amorphous In-Ga-Zn-O (In:Ga:Zn = 5:1:3), In atom (neighbours O at 2.09, 2.18, 2.27, 2.28 and 2.40 Å; H at 1.78 Å; nearest metal Zn at 2.92 Å; 1.78 Å from the defect) at interstitial H (charge -1; as H on metal; nearest metals In at 1.8 Å, Zn at 1.9 Å, In at 2.7 Å, Zn at 2.8 Å and Zn at 3.6 Å) by HSE06 ΔSCF on r2SCAN geometries (remark: not checked against measurements; a learned potential made the glass; usually not the lowest form at this charge; without the cell's charged background, about 0.2 eV higher per unit of positive charge) => core-level In 3d binding-energy shift (relative to its element's mean in the defect-free film) -0.53 eV
amorphous InGaZnO4, metal with a share of the trapped electrons at interstitial H (charge -1; with two electrons trapped on metals) by r2SCAN ΔSCF (remark: not checked against measurements; a learned potential made the glass; without the cell's charged background, about 0.2 eV higher per unit of positive charge; some sites may ionize in a larger cell; some sites aren't minima in HSE06; most sites include a lasting rearrangement of the glass; most sites are probably less stable than at charge +1) => core-level In 3d binding-energy shift (relative to its element's mean in the defect-free film, mean over 67 sites where that is In) -0.46 eV, core-level In 3d binding-energy shift (relative to its element's mean in the defect-free film, lowest of 67 sites where that is In) -1.15 eV, core-level In 3d binding-energy shift (relative to its element's mean in the defect-free film, highest of 67 sites where that is In) 0.35 eV, core-level In 3d binding-energy shift (relative to its element's mean in the defect-free film, mean over the 3 sites where it's bonded to 2 O) -0.43 eV, core-level In 3d binding-energy shift (relative to its element's mean in the defect-free film, mean over the 18 sites where it's bonded to 3 O) -0.34 eV, core-level In 3d binding-energy shift (relative to its element's mean in the defect-free film, mean over the 32 sites where it's bonded to 4 O) -0.52 eV
amorphous InGaO_x (In/Ga = 3/1), In atom (with a share of the trapped electrons; neighbours O at 2.12, 2.12, 2.20 and 2.30 Å; nearest metal In at 2.84 Å; 4.92 Å from the defect) at interstitial H (charge -1; as a hydroxyl; nearest metals In at 2.6 Å, In at 2.7 Å, In at 2.8 Å, In at 2.9 Å and In at 3.1 Å) by r2SCAN ΔSCF (remark: not checked against measurements; a learned potential made the glass; it may ionize in a larger cell; metals trap two of the electrons, and in HSE06 such forms are almost never as stable as charge +1; without the cell's charged background, about 0.2 eV higher per unit of positive charge) => core-level In 3d binding-energy shift (relative to its element's mean in the defect-free film) -0.25 eV
amorphous In-Ga-Zn-O (In:Ga:Zn = 4:2:3), In atom (with a share of the trapped electrons; neighbours O at 2.08, 2.20, 2.34 and 2.37 Å; nearest metal In at 2.94 Å; 1.63 Å from the defect) at an O vacancy (charge 0; the missing O was bonded to 3 In; nearest metals In at 1.6 Å, In at 2.0 Å, In at 2.2 Å, Ga at 3.0 Å and Zn at 3.2 Å) by LAK ΔSCF on r2SCAN geometries (remark: not checked against measurements; a learned potential made the glass) => core-level In 3d binding-energy shift (relative to its element's mean in the defect-free film) -0.42 eV
amorphous In-Ga-Zn oxide (In:Ga:Zn = 2:1:1), In atom (with a share of the trapped electrons; neighbours O at 2.12, 2.20, 2.27, 2.31 and 2.48 Å; nearest metal In at 2.91 Å; 4.33 Å from the defect) at interstitial H (charge -1; as a hydroxyl; nearest metals Zn at 2.1 Å, Zn at 2.3 Å, Ga at 2.3 Å, In at 2.7 Å and In at 3.0 Å) by LAK ΔSCF on r2SCAN geometries (remark: not checked against measurements; a learned potential made the glass; it may ionize in a larger cell; metals trap two of the electrons, and in HSE06 such forms are almost never as stable as charge +1; without the cell's charged background, about 0.2 eV higher per unit of positive charge) => core-level In 3d binding-energy shift (relative to its element's mean in the defect-free film) -1.00 eV
amorphous In-Ga-Zn-O (In:Ga:Zn = 1:3:2), In atom (with a share of the trapped electrons; neighbours O at 2.10, 2.22, 2.30 and 2.49 Å; nearest metal Ga at 2.65 Å; 3.44 Å from the defect) at interstitial H (charge -1; as a hydroxyl; nearest metals Ga at 2.4 Å, Zn at 2.5 Å, Zn at 2.5 Å, Zn at 2.7 Å and Ga at 2.7 Å) by r2SCAN ΔSCF (remark: not checked against measurements; a learned potential made the glass; metals trap two of the electrons, and in HSE06 such forms are almost never as stable as charge +1; includes a lasting rearrangement of the glass; without the cell's charged background, about 0.2 eV higher per unit of positive charge) => core-level In 3d binding-energy shift (relative to its element's mean in the defect-free film) -0.36 eV
amorphous SiO2 on amorphous InGaZnO4 (model 2), In atom (bonded to 6 O at 2.07 to 2.29 Å; 2.6 Å into the amorphous InGaZnO4 from the interface) in a stack by r2SCAN ΔSCF on HSE06 geometries (remark: atoms' shifts narrowly missed their lab check; one small model of the interface) => core-level In 3d binding-energy shift (relative to the mean line inside the amorphous InGaZnO4) 0.03 eV
amorphous In-Ga-Zn oxide (In:Ga:Zn = 5:1:6), In atom (with a share of the trapped electrons; neighbours O at 2.18, 2.25 and 2.27 Å; nearest metal Zn at 2.56 Å; 3.16 Å from the defect) at an O vacancy holding one H (charge -1; as H on metal; the missing O was bonded to 2 In and 2 Zn; nearest metals Zn at 1.9 Å, In at 2.1 Å, In at 2.1 Å, Zn at 2.5 Å and In at 3.2 Å) by LAK ΔSCF on r2SCAN geometries (remark: not checked against measurements; a learned potential made the glass; it may ionize in a larger cell; metals trap two of the electrons, and in HSE06 such forms are almost never as stable as charge +1; without the cell's charged background, about 0.2 eV higher per unit of positive charge) => core-level In 3d binding-energy shift (relative to its element's mean in the defect-free film) -0.40 eV
bixbyite In2O3 (Ia-3), interstitial oxygen (O(i)), charge -2, atom: In with 7 O at 2.14 to 2.38 Å, 2.1 Å from the defect by r2SCAN ΔSCF (remark: such values missed their lab check, which had only other elements) => core-level In 3d binding-energy shift (relative to the same site in the perfect crystal) -0.99 eV, core-level In 3d binding-energy shift (relative to the mean over In's sites in the perfect crystal) -0.98 eV, initial-state part of the In 3d shift (relative to the same site in the perfect crystal) -0.99 eV, final-state (screening) part of the In 3d shift (relative to the same site in the perfect crystal) 0.00 eV
amorphous Al2O3 layer on a bixbyite-structured In2O3(001) substrate, In atom (bonded to 5 O at 2.08 to 2.25 Å; 2.5 Å from the defect's centre; 0.7 Å into the bixbyite In2O3 from the interface) at an O vacancy with added 2 F (charge 0; 0.8 Å into the amorphous Al2O3 from the interface) in a stack by r2SCAN ΔSCF on HSE06 geometries (remark: atoms' shifts narrowly missed their lab check; one small model of the interface; includes a wider rearrangement of the stack) => core-level In 3d binding-energy shift (relative to the same atom without the defect) 0.36 eV
amorphous In-Ga-Zn-O (In:Ga:Zn = 10:1:1), In atom (with a share of the trapped electrons; neighbours O at 2.10, 2.11, 2.16 and 2.29 Å; nearest metal In at 3.20 Å; 2.28 Å from the defect) at an O vacancy (charge 0; the missing O was bonded to 3 In; nearest metals In at 1.8 Å, In at 2.3 Å, In at 2.3 Å, In at 3.1 Å and In at 3.6 Å) by HSE06 ΔSCF on r2SCAN geometries (remark: not checked against measurements; a learned potential made the glass; it may ionize in a larger cell) => core-level In 3d binding-energy shift (relative to its element's mean in the defect-free film) -0.37 eV
amorphous In-Ga-Zn-O (In:Ga:Zn = 2:1:2), metal atom (of those within 4 Å) whose 1s level changes most at an O vacancy (charge +2) by HSE06 ΔSCF on r2SCAN geometries (remark: not checked against measurements; a learned potential made the glass; without the cell's charged background, about 0.2 eV higher per unit of positive charge; some sites include a lasting rearrangement of the glass) => core-level In 3d binding-energy shift (relative to its element's mean in the defect-free film, mean over 9 sites where that is In) 0.59 eV, core-level In 3d binding-energy shift (relative to its element's mean in the defect-free film, lowest of 9 sites where that is In) 0.20 eV, core-level In 3d binding-energy shift (relative to its element's mean in the defect-free film, highest of 9 sites where that is In) 0.88 eV, core-level In 3d binding-energy shift (relative to its element's mean in the defect-free film, mean over the 3 sites where it's bonded to 4 O) 0.65 eV, core-level In 3d binding-energy shift (relative to its element's mean in the defect-free film, mean over the 4 sites where it's bonded to 5 O) 0.54 eV, core-level Zn 2p binding-energy shift (relative to its element's mean in the defect-free film, mean over 5 sites where that is Zn) -0.02 eV
amorphous In-Ga oxide (In:Ga = 1:1), In atom (neighbours O at 2.12, 2.12, 2.14 and 2.27 Å; H at 1.78 and 2.34 Å; nearest metal Ga at 3.07 Å; 1.78 Å from the defect) at an O vacancy holding two H (charge 0; as two H on metals; the missing O was bonded to 2 In and 1 Ga; nearest metals Ga at 1.9 Å, In at 2.1 Å, In at 2.2 Å, Ga at 3.6 Å and In at 3.7 Å) by HSE06 ΔSCF on r2SCAN geometries (remark: not checked against measurements; a learned potential made the glass) => core-level In 3d binding-energy shift (relative to its element's mean in the defect-free film) -0.17 eV
amorphous In-Ga-Zn-O (In:Ga:Zn = 3:1:1), In atom (with a share of the trapped electrons; neighbours O at 2.17, 2.19, 2.22 and 2.28 Å; nearest metal In at 2.80 Å; 1.95 Å from the defect) at an O vacancy (charge 0; the missing O was bonded to 3 In; nearest metals In at 1.7 Å, In at 2.0 Å, In at 2.6 Å, Zn at 3.3 Å and In at 3.6 Å) by r2SCAN ΔSCF (remark: not checked against measurements; a learned potential made the glass) => core-level In 3d binding-energy shift (relative to its element's mean in the defect-free film) -0.31 eV
amorphous InGaO_x (In/Ga = 2/1), In atom (neighbours O at 2.12, 2.13, 2.18, 2.22 and 2.28 Å; H at 1.95 Å; nearest metal Ga at 2.95 Å; 1.95 Å from the defect) at an O vacancy holding two H (charge 0; as two H on metals; the missing O was bonded to 4 In; nearest metals In at 2.1 Å, In at 2.2 Å, In at 2.6 Å, In at 2.6 Å and In at 3.5 Å) by LAK ΔSCF on r2SCAN geometries (remark: not checked against measurements; a learned potential made the glass) => core-level In 3d binding-energy shift (relative to its element's mean in the defect-free film) 0.21 eV
CuAu-I ordered In0.5Ga0.5As (P-4m2), copper on the gallium site (Cu(Ga)), In and Ga in alternate (001) planes (the real alloy is mostly random), charge -2, atom: In with 4 As at 2.59 to 2.65 Å, 4.1 Å from the defect by HSE06 ΔSCF on r2SCAN geometries (remark: such values missed their lab check, which had only other elements; one k-point can split like atoms by about 0.3 eV) => core-level In 3d binding-energy shift (relative to the perfect crystal) -0.53 eV
amorphous In-Ga-Zn oxide (In:Ga:Zn = 3:1:2), In atom (with a share of the trapped electrons; neighbours O at 2.07, 2.22 and 2.39 Å; nearest metal Zn at 2.75 Å; 1.7 Å from the defect) at an O vacancy (charge 0; the missing O was bonded to 1 In, 2 Ga and 1 Zn; nearest metals In at 1.7 Å, Ga at 2.0 Å, Zn at 2.1 Å, Ga at 2.2 Å and In at 3.7 Å) by r2SCAN ΔSCF (remark: not checked against measurements; a learned potential made the glass; it may ionize in a larger cell) => core-level In 3d binding-energy shift (relative to its element's mean in the defect-free film) -0.64 eV